Simulation summary

gallium-doped wurtzite Al0.83Sc0.17N (8.33% of cation sites), fully relaxed, single Al36Sc8Ga4N48 SQS; HSE06; stiffened longitudinal acoustic velocity along c 9.56 km s⁻¹
Li-Hf co-doped wurtzite AlN with 4.17% Li and 8.33% Hf on the cation sites, fully relaxed, single Al42Hf4Li2N48 SQS; LDA; stiffened longitudinal acoustic velocity along c 9.01 km s⁻¹
wurtzite AlN with In on 8.33% of the cation sites, with the dopants confined to every second basal plane, stress-free, Al44In4N48 cell; r²SCAN; stiffened longitudinal acoustic velocity along c 10.33 km s⁻¹
yttrium-doped wurtzite Al0.75Sc0.25N (8.33% of cation sites), (0001) film, biaxial strain ε = +1%, one quasi-random cation arrangement in an Al32Sc12Y4N48 cell; r2SCAN+rVV10 (remark: not checked against measurements); stiffened longitudinal acoustic velocity along c 8.60 km s⁻¹
Zn-Ti co-doped wurtzite GaN with 16.7% Zn and 16.7% Ti on the cation sites, (0001) film, biaxial strain ε = -2%, one quasi-random cation arrangement in a Ga32Zn8Ti8N48 cell; LDA (remark: not checked against measurements); stiffened longitudinal acoustic velocity along c 7.90 km s⁻¹
Zn-Ge co-doped wurtzite AlN with 12.5% Zn and 12.5% Ge on the cation sites, fully relaxed, single Al36Zn6Ge6N48 SQS; PBEsol; stiffened longitudinal acoustic velocity along c 9.61 km s⁻¹
calcium-doped wurtzite ZnO (8.33% of cation sites), (0001) film, biaxial strain ε = -3%, one quasi-random cation arrangement in a Zn44Ca4O48 cell; PBEsol (remark: not checked against measurements); stiffened longitudinal acoustic velocity along c 6.79 km s⁻¹
wurtzite Zn0.67Mg0.33O with Ga on 12.5% of the cation sites and compensating vacancies on 6.25% of the cation sites, stress-free, one quasi-random Zn23Mg16Ga6O48 cell; PBEsol (remark: not checked against measurements); stiffened longitudinal acoustic velocity along c 6.03 km s⁻¹
gallium-doped wurtzite Al0.67Sc0.33N (16.7% of cation sites), (0001) film, biaxial strain ε = +1%, one quasi-random cation arrangement in an Al24Sc16Ga8N48 cell; r²SCAN (remark: not checked against measurements); stiffened longitudinal acoustic velocity along c 8.14 km s⁻¹
Mg-Sn co-doped wurtzite GaN with 8.33% Mg and 8.33% Sn on the cation sites, fully relaxed, single Ga40Mg4Sn4N48 SQS; PBEsol (remark: not checked against measurements); stiffened longitudinal acoustic velocity along c 7.59 km s⁻¹
wurtzite AlN with Li on 4.17% of the cation sites and V on 4.17% of the cation sites, stress-free, one quasi-random Al44Li2V2N48 cell; r²SCAN; stiffened longitudinal acoustic velocity along c 10.60 km s⁻¹
Zn-Si co-doped wurtzite GaN with 8.33% Zn and 8.33% Si on the cation sites, fully relaxed, single Ga40Zn4Si4N48 SQS; HSE06 (remark: not checked against measurements); stiffened longitudinal acoustic velocity along c 8.19 km s⁻¹
boron-doped wurtzite GaN (16.7% of cation sites), fully relaxed, single Ga40B8N48 SQS; PBEsol (remark: not checked against measurements); stiffened longitudinal acoustic velocity along c 7.72 km s⁻¹
wurtzite ZnO doped with Li on 8.33% of cation sites and charge-compensated by vacancies on 4.17% of the O sites, fully relaxed, single Zn44Li4O46 SQS; LDA (remark: not checked against measurements); stiffened longitudinal acoustic velocity along c 6.29 km s⁻¹
Mg-Hf co-doped wurtzite AlN with 16.7% Mg and 16.7% Hf on the cation sites, (0001) film, biaxial strain ε = 0%, one quasi-random cation arrangement in an Al32Mg8Hf8N48 cell; PBEsol (remark: not checked against measurements); stiffened longitudinal acoustic velocity along c 7.42 km s⁻¹
wz-AlN with Zr and compensating vacancies on 6.25% and 2.08% of the cation lattice sites, respectively, (0001) film, biaxial strain ε = +3%, one quasi-random cation arrangement in an Al44Zr3N48 cell; LDA (remark: not checked against measurements); stiffened longitudinal acoustic velocity along c 9.22 km s⁻¹